First-principles data

| compound | space group | system | functional | remark | result | measured |
|---|---|---|---|---|---|---|
| tetragonal scandium trifluoride (ScF3) | I-4 | - | r²SCAN | - | net spin moment 0.00 μB/atom | - |
| antifluorite dimagnesium germanide | Fm-3m | start: HSE06 | GW (G0W0 from HSE06) | - | calculated band gap 0.82 eV | band gap 0.55 eV (cubic) |
| orthorhombic NiMgGe | Pnma | - | r²SCAN | - | calculated band gap 0.00 eV | - |
| triclinic Fe3As2O10H2 | P-1 | - | r2SCAN+U | - | density 4.23 g/cm³; decomposition energy ΔEd (compound minus competing phases) -9 meV/atom | - |
| rhombohedral Pt3Si2S6 | R-3m | - | r2SCAN+rVV10 | - | density 4.59 g/cm³; decomposition energy ΔEd (compound minus competing phases) 240 meV/atom; atomization energy per atom 4.64 eV/atom | - |
| Li2BaSiSe4 | P3121 | - | HSEsol | - | calculated band gap 3.54 eV | Li2BaSiSe4 (tetragonal, I-42m): band gap 2.47 eV |
| orthorhombic caesium hydroxide (CsOH) | Cmc21 | - | r2SCAN+rVV10 | - | density 4.66 g/cm³; decomposition energy ΔEd (compound minus competing phases) -172 meV/atom; atomization energy per atom 3.45 eV/atom | - |
| monoclinic HfAlLi3O5 | Cm | - | r²SCAN | - | atomic volume 9.1 Å3/atom | - |
| monoclinic VBaRb2I6 | P21/c | - | PBE | - | calculated direct gap Eg^dir 1.27 eV | - |
| rhombohedral In3Ag12Tm5 | R-3m | no spin | PBE | - | K0 80 GPa | - |
| orthorhombic Hg2Li2S3 | Fmm2 | - | r²SCAN | - | calculated band gap 2.84 eV | - |
| tetragonal AuRb2CsBr4 | I4/mmm | - | r2SCAN+rVV10 | - | atomic volume 38.7 Å3/atom | - |
| Sc(SO4)Br | C2/c | gap: HSE06, wavelength: 589, thickness: 500 | r2SCAN+rVV10 with independent particles and HSE06's gap | - | polarization-dependent absorption edge shift 0.30 eV; α(589 nm) 0.00 per μm; ε∞ (IPA) 3.17; reciprocal dispersive power 31.9 | - |
| orthorhombic Be2Li2GeO5 | Pna21 | - | r2SCANh | - | calculated direct gap Eg^dir 6.36 eV; density 3.56 g/cm³; decomposition energy ΔEd (compound minus competing phases) 59 meV/atom | - |
| triclinic trinickel tellurate (Ni3TeO6) | P1 | - | r2SCAN+U | the magnetic order is undecided | net spin moment 0.00 μB/atom | - |
| tetragonal PdNa6I8 | I4/mmm | - | r2SCAN+rVV10 | - | net spin moment 0.00 μB/atom | - |
| monoclinic MnK2I6 | P21/c | - | PBE | - | density 4.05 g/cm³; decomposition energy ΔEd (compound minus competing phases) 13 meV/atom; atomization energy per atom 2.31 eV/atom | - |
| cubic Zn7N4I2 | F-43m | - | PBE | - | net spin moment 0.00 μB/atom | - |
| tetragonal SnMnLi2O4 | I-4m2 | - | r2SCAN+U | - | density 5.00 g/cm³; decomposition energy ΔEd (compound minus competing phases) 25 meV/atom | - |
| trigonal Cu7K3Cs2P4 | P-3m1 | - | r²SCAN | - | calculated direct gap Eg^dir 1.46 eV | - |
| monoclinic PtFeGe2 | P21/m | - | r²SCAN | - | E_form -0.23 eV/atom | - |
| orthorhombic Bi3Ni2CoSc3 | Imm2 | - | r²SCAN | - | net spin moment 0.00 μB/atom | - |
| monoclinic Cu4Na7P4 | Pm | - | r²SCAN | - | net spin moment 0.00 μB/atom | - |
| orthorhombic tin(II) selenide (SnSe) | Immm | - | r²SCAN | - | density 5.96 g/cm³; decomposition energy ΔEd (compound minus competing phases) 162 meV/atom; atomization energy per atom 3.19 eV/atom; N(EF) 0.13 per eV per atom | SnSe (Pnma): density 6.17 g/cm³ (273 K), cohesive energy 619 kJ/mol, or 3.21 eV per atom (heats of formation) |